Simulation summary

C2H4 on Ir(111) with 5.8 preadsorbed N atoms per nm², slab area 1.03 × 10⁻¹⁴ cm² per cell; rev-vdW-DF2; shortest bond from adsorbate C to surface Ir: 2.15 Å; C-H bond length within the adsorbate: 1.10 Å; C-C bond length within the adsorbate: 1.50 Å